Task: estimate the r²SCAN result for CuSeO4·H2O (P-1) (at 300 K).
Answer: v$_{median}$ of heat carriers along the axis of largest κ 2.0 km/s and median phonon lifetime (heat-carrying modes, κ$_{max}$ direction) 6.3 ps

Task: estimate the r2SCAN+U result for Sr2TaVO6 (I4/m).
Answer: convex hull distance ΔE$_{hull}$ 0.0 meV atom⁻¹, density 6.71 g/cc and formation energy with SOC -3.247 eV atom⁻¹

Q: What does r2SCAN + spin-orbit coupling give for electrons in ZnCN$_2$ (zinc carbodiimide) (I-42d)?
A: The absolute Seebeck coefficient S(T = 900 K) at doping level N = 1e+18 cm⁻³ is -604 μV/K, the absolute Seebeck coefficient S(T = 900 K) at doping level N = 1e+19 cm⁻³ is -406 μV/K, the absolute Seebeck coefficient S(T = 900 K) at doping level N = 1e+20 cm⁻³ is -215 μV/K and the absolute Seebeck coefficient S(T = 900 K) at doping level N = 1e+21 cm⁻³ is -77 μV/K.

Q: What does HSE06 + spin-orbit coupling give for electrons in Ag$_2$SnTeS$_2$ (Cmc2$_1$)?
A: The (PF/τ)_max (600 K, abs(S) ≥ 100 μV/K) is 3.9 ×10¹⁰ W/(m K² s) and the (PF/τ)_max (900 K, abs(S) ≥ 100 μV/K) is 7.1 ×10¹⁰ W/(m K² s).